Computed values

- moly disilicide (I4/mmm), isolated 1.13 nm thick (110) slab, 5 atomic layers thick, top surface covered by an ordered oxygen overlayer at 5.6 atoms nm⁻²: r²SCAN relaxed interlayer spacing (layers 1 and 2 from the top) 2.228 Å, relaxed interlayer spacing (layers 2 and 3 from the top) 2.265 Å, relaxed interlayer spacing (layers 3 and 4 from the top) 2.272 Å
- alpha-quartz SiO2 (P3221), S on O's site: HSE (remark: a charge may not be stable; the carriers may be the host's own; the host's gap may be too narrow) transition level above valence band (0/-2) 7.66 eV, transition level below conduction band (0/-2) 0.16 eV
- strained Si<sub>0.75</sub>Ge<sub>0.25</sub>(001)-(2×1):H, lattice-matched in plane to Si (−1.0%), with the reaction site excluded from the H coverage, reaction Si2H6(g) → SiH3* + SiH3* (dissociative adsorption) at the two atoms of one dimer (bare Ge and bare Ge), periodic surface cell, 2.36 nm²: HSE06-D3(BJ)//r2SCAN+rVV10 (remark: not checked against measurements; one random arrangement of the alloy) adsorption energy before reaction (negative if bound) -0.60 eV, reaction energy (from the separated reactants to the product) -2.42 eV
- reaction Ir(CH2CHCHCH2)Cp(g) + 1/2 H2(g) → Ir(s) + CpH(g) + CH2CHCHCH2(g): rev-vdW-DF2 (remark: this method missed its lab check, putting depositions too far uphill) electronic reaction energy -0.63 eV, reaction free energy with each gas at 1 bar (200 °C) -1.19 eV, reaction free energy with each gas at 1 bar (300 °C) -1.31 eV, reaction free energy with each gas at 1 bar (400 °C) -1.43 eV
- the gas-phase reaction Ge(NMe2)4 → Ge(NMe2)3 + NMe2: PBE0-D3(BJ) Ge-N distance to the leaving ligand in the reactant 1.831 Å, total Wiberg-Mayer bond order to the leaving ligand 0.82, relaxed force constant of the bond that breaks 309 N/m, Bader charge on the leaving ligand in the reactant -0.55 e, electronic dissociation energy to unrelaxed fragments 322 kJ/mol
- a-InZnO (In:Zn = 1:3), Zn atom (bonded to 4 O at 1.93 to 2.12 Å), defect-free, melt-quenched sample 2: r²SCAN (remark: such values missed their lab check; a learned potential made the glass) quadrupole coupling C_Q of ⁶⁷Zn 25.4 MHz, field-gradient asymmetry η 0.43
- aluminium antimonide (F-43m), perfect dislocation of 60° character, Burgers vector 1/2⟨110⟩, line along ⟨110⟩, glide plane (111), core structure: glide set, with a 5/7 ring and a single period, dipole array with cores 21 Å apart: r²SCAN (remark: not checked against measurements; depends a little on where the elastic correction puts the line) core energy (core radius b, mean of the Al and Sb cores) 0.278 eV/Å
- gas-phase reaction LuBr3 → LuBr2 + Br: ωB97M-V//PBE0-D3(BJ) (remark: not checked against measurements) bond dissociation enthalpy at 298 K 437.1 kJ/mol, Gibbs energy of reaction at 298 K and 1 bar 396 kJ/mol, Gibbs energy of reaction at 500 K and 1 bar 366 kJ/mol, Gibbs energy of reaction at 700 K and 1 bar 336 kJ/mol
- process HF + Si(OH)(OSiH<sub>3</sub>)<sub>3</sub> → SiF(OSiH<sub>3</sub>)<sub>3</sub> + H<sub>2</sub>O in the aqueous phase, undissociated solutes at 1 mol L⁻¹ in pure water, no explicit solvent molecules: DLPNO-CCSD(T)/CBS//B3LYP-D4 plus ωB97M-V/SMD solvation (remark: checked against only a few measurements; the continuum hydrates HF too weakly) Gibbs energy of reaction at 25 °C -33.7 kJ/mol
- aqueous conversion of [Fe(C2H8N2)2(H2O)2]³⁺ (octahedral, doublet, ligand bound by 4 amine N) to [Fe(C2H8N2)(C2H9N2)(OH)(H2O)2]³⁺ (octahedral, sextet, ligand bound by 3 amine N, protonated at amine N), balanced by liquid water; ligand, in any protonation state: ethylenediamine: ωB97M-V/SMD//B3LYP-D4 with no outer waters (remark: not checked against measurements) standard Gibbs energy change at 25 °C -4.2 kJ/mol
- Ge(111) with a full layer of Cl, one on each top Ge atom, etch step H(g) → H (on its neighbour Ge), with none of the surface's bonds parted (the first reaction of H• near the Ge-Ge back bond of (*Ge)3GeCl), 1.25 nm^2 surface supercell: r2SCAN+rVV10 (remark: this method missed its lab check on barriers; a lower path may exist; another bond may react more easily; semilocal DFT tends to lower or remove radicals' barriers; the saddle may be that of another motion) activation barrier (from the adsorbed state) 0.10 eV, transition-state energy (relative to the separated reactants) 0.04 eV, reverse barrier 0.45 eV, overall barrier (largest rise from any state to a later one) 0.10 eV
- gas-phase reaction Se(NEt2)2 + H2O → Se(NEt2)(OH) + HNEt2: r2SCAN-D4//PBE0-D3(BJ) (remark: not checked against measurements) reaction enthalpy at 298 K 14.8 kJ/mol
- silylation channel of the gas-phase InCl<sub>3</sub> + SiH<sub>4</sub> reaction leading to In(SiH<sub>3</sub>)Cl<sub>2</sub> + HCl: r2SCAN-D4//ωB97X-D3(BJ) (remark: not checked against measurements) reaction enthalpy at 298 K 51.8 kJ/mol
- H-terminated Si(100)-(2×1) with one H per dimer atom, reaction Si-H* + MoO2Cl2 → Si-MoO2Cl* + HCl (ligand exchange on a hydrogen-ended surface), periodic surface cell, 1.18 nm²: transition-state theory on rev-vdW-DF2//r2SCAN+rVV10 (remark: not checked against measurements) log10 of the rate constant of crossing the barrier in s⁻¹ (from the adsorbed state, 300 °C) 2.4, log10 of the rate constant of crossing the barrier in s⁻¹ (from the adsorbed state, 400 °C) 4.0
- interstitial Bi impurity in carbon-doped silicon oxide (SiCOH) with 2 CH3 per 3 Si, charge state +2, E<sub>F</sub> at midgap, averaged over the lowest-energy site of each cell: r2SCAN+rVV10 on r2SCAN geometries (remark: not checked against measurements; the glass is a bond-switching model) solution energy (against bulk Bi) 4.86 eV, solution energy (against a free Bi atom) 2.32 eV
- gaseous P(OH), name: hydroxophosphorus: ωB97M-V//ωB97X-D3(BJ) P 3p share of the orbital emptied by vertical ionization 82 %, O 2p share of the orbital emptied by vertical ionization 16 %, root-mean-square radius of the orbital emptied by vertical ionization 1.5 Å
- normal Zn-O bond near the interface of a-Al<sub>2</sub>O<sub>3</sub> on a-InGaZn<sub>4</sub>O<sub>7</sub>, 0.2 Å into the amorphous Al2O3 from interface 1, total charge 0, reaction: among the atoms of Zn-O + HF, a step that breaks Zn-O, O-H, O-Al, Al-O, Al-O, Al-O, Al-O and F-H and forms Ga-O, O-Al, O-Al, O-Al, Al-O, Al-F, Al-O, Al-O, Al-O, Al-F, Al-O and O-H: HSE06 + transition-state theory with a kT/h prefactor (remark: one path at one site in one model; a more direct path may be much lower; an end point may not be fully relaxed; may include a change elsewhere in the stack; more than one step, with one saddle converged; the products have a lower arrangement; not checked against measurements) log10 of the zero-point-corrected reverse rate per second (at 125 °C) 1.9, log10 of the zero-point-corrected reverse rate per second (at 400 °C) 6.6
- Al-doped 4H-SiC (P6₃mc, 3.0×10²¹ cm⁻³, 6.25% of Si sites substituted), neutral dopant in a periodic supercell, hexagonal site with 4 C neighbors, undoped r2SCAN lattice parameters, 3m site symmetry, without SOC: HSE06 on r2SCAN geometries (remark: not checked against measurements; another form is close in energy, and other methods may prefer it) number of free holes per dopant 1
- gas-phase dissociative ionization e⁻ + GaCl2(StBu) → GaCl(StBu) + Cl⁺ + 2 e⁻: ωB97M-V//ωB97X-D3(BJ) (remark: not checked against measurements) thermochemical threshold energy at 0 K 17.20 eV
- a-In–Ga–Zn–O with cation ratio In:Ga:Zn = 1:2:1, O atom (bonded to 3 Ga and 1 Zn at 1.87 to 2.15 Å), defect-free, melt-quenched sample 3: r2SCAN with semicore states (remark: such values missed their lab check; a learned potential made the glass) quadrupole coupling C_Q of ¹⁷O 3.56 MHz
- a-In–Ga–Zn–O with cation ratio In:Ga:Zn = 3:2:1, Ga atom (bonded to 4 O; 3.82 Å from the defect) at an O vacancy holding one H (charge +1; as H on metal; the missing O was bonded to 3 In and 1 Ga; nearest metals Ga at 2.1 Å, In at 2.2 Å, In at 2.3 Å, In at 2.6 Å and Zn at 3.6 Å): r²SCAN (remark: such values missed their lab check; a learned potential made the glass) quadrupole coupling C_Q of ⁷¹Ga 9.7 MHz, field-gradient asymmetry η 0.63
- a-InGaO (In:Ga = 1:2), Ga atom (bonded to 5 O; to 4 O without the defect; 3.21 Å from the defect) at an O vacancy (charge 0; the missing O was bonded to 1 In and 2 Ga; nearest metals Ga at 1.6 Å, Ga at 1.8 Å, In at 2.2 Å, Ga at 3.2 Å and Ga at 3.5 Å): r²SCAN (remark: such values missed their lab check; a learned potential made the glass) quadrupole coupling C_Q of ⁷¹Ga 16.5 MHz, field-gradient asymmetry η 0.48
- gas-phase oxidative addition Ru(PhEt) + CH3CH2I → Ru(C2H5)(PhEt)I, PhEt: ethylbenzene: ωB97X-V Hirshfeld charge on the Ru in the first reactant 0.20 e
- gaseous ZrF(NMe2), name: (dimethylamido)fluorozirconium: binary-encounter-Bethe (BEB) theory on Hartree-Fock orbitals with an ωB97M-V threshold (remark: not checked against measurements; Hartree-Fock's electronic state may differ from DFT's; a ground state's spin is unsure) total electron-impact ionization cross section at 50 eV 12.6 Å², total electron-impact ionization cross section at 70 eV 13.3 Å², total electron-impact ionization cross section at 100 eV 13.1 Å², total electron-impact ionization cross section at 200 eV 10.5 Å², total electron-impact ionization cross section at 500 eV 6.30 Å², total electron-impact ionization cross section at 1000 eV 3.85 Å²
- magnesium-doped ZrO<sub>2</sub> in the polar Pca2_1 phase, Mg on 3.12% of cation sites with compensating V_O on 1.56% of O sites, (001) film, biaxial strain ε = +2%, one quasi-random cation arrangement in a Zr<sub>31</sub>MgO<sub>63</sub> cell: r2SCAN+rVV10 effective coordination number of Mg 5.1, mean bond length of Mg 2.088 Å, effective coordination number of Zr 6.5, mean bond length of Zr 2.152 Å, effective coordination number of O 3.3, mean bond length of O 2.151 Å
- the gas-phase reaction Mg(acac)2(PMe3) → Mg(acac)2 + PMe3, acac: acetylacetonato: a collision-limit estimate on r2SCAN-D4//PBE0-D3(BJ) (remark: not checked against measurements) log10 of an upper bound on the high-pressure rate constant in s⁻¹ (200 °C) 12.9
- InGaZnO<sub>4</sub> in the amorphous state, O atom (bonded to 2 In and 2 Ga; 2.99 Å from the defect) at an O vacancy holding two H (charge +2; as one H on metal and a hydroxyl; the missing O was bonded to 3 In and 1 Zn; nearest metals In at 2.0 Å, In at 2.3 Å, In at 2.4 Å, Zn at 2.4 Å and Zn at 3.0 Å): r²SCAN (remark: such values missed their lab check; a learned potential made the glass; the sign means little, as η is near 1) quadrupole coupling C_Q of ¹⁷O 2.04 MHz, field-gradient asymmetry η 0.94
- thermal ALD of Mo on Mo(321) from Mo(C6H6)2, then H2O, doses: 10 Pa for 2 s then 100 Pa for 10 s, with 5 s purges: a mean-field microkinetic model on RPBE//rev-vdW-DF2 (worse than guessing on published processes) (remark: this model missed its lab check; every site acts as a step edge in the model; the precursor already loosens a ligand as it lands; the model has no sink for the precursor's carbon, so any that stays limits growth; saturation is unsure, as dense layers rebuild the surface; self-limited growth) net Mo growth per cycle (400 °C) 2.1 atoms/nm²
- Ru<sub>2</sub>Al<sub>3</sub> (I4/mmm), chlorine hopping between interstitial positions: PBEsol on rescaled r2SCAN geometries (remark: not checked against measurements; reaching this path from the most stable site may cost more) migration barrier for diffusion within the (001) plane (without zero-point energy) 1.64 eV, migration barrier for diffusion within the (001) plane (with zero-point energy from r2SCAN) 1.62 eV
- reaction Ni(Me-amd)2* → Ni(CH3NC(CH2)NCH3)(Me-amd)* + H* on Si-terminated NiSi2(111), Me-amd: N,N'-dimethylacetamidinate: r2SCAN+rVV10//rev-vdW-DF2 (remark: this method puts whole depositions too far uphill) reaction energy (each species adsorbed separately) 0.02 eV
- hydroxylated monoclinic HfO<sub>2</sub>(001) surface (7.6 bridging OH/nm²), surface Hf atom (bonded to 6 O, and to O of the adsorbate; 1.1 Å below the adsorbate-free surface's top heavy atom) beside the adsorbed product of the step O-Hf(NEtMe)3* + H2O → O-Hf(NEtMe)2(OH)* + HNEtMe (earlier: Hf(NEtMe)4 binds at O-H and loses NEtMe as HNEtMe), coverage = 0.95/nm2: r2SCAN ΔSCF on r2SCAN+rVV10 geometries (remark: its lab check passed, but had no case like this; its calibration, in a metal, may not carry over; the product may have lower forms; less sure for a transition metal in a compound) core-level Hf 4f7/2 binding energy (from the vacuum level of the adsorbate-free surface, calibrated to one measured line) 21.30 eV
- an isolated pair of neutral Cr and Hf atoms, lowest electronic state found, head-on collision, by centre-of-mass energy: scalar-relativistic Hartree-Fock (remark: not checked against measurements) distance of closest approach (at 300 eV) 0.837 Å, distance of closest approach (at 1000 eV) 0.624 Å, distance of closest approach (at 3000 eV) 0.4497 Å